Calculated properties

Compound; Space group; Theory; Remark; Result
Cu₂HfAs₂; P3̄m1, No. 164; HSE06; doubtful: it includes the strain energy of another functional's geometry; ΔHf -0.56 eV/atom
YGaN2; P3m1; PET-OMat-S (machine-learned potential); -; "GH 33.84 GPa; E_Hill 92.77 GPa; C11 167.9 GPa; C12 92.13 GPa; C13 96.53 GPa; C33 172.3 GPa"
TiNbRu₄Al₂; Pmm2, No. 25; GAM; -; ΔHf -0.37 eV/atom
Cd₆SeTe₅; R3, No. 146; PBEsol; without LO-TO splitting; highest Γ-point phonon frequency 170 1/cm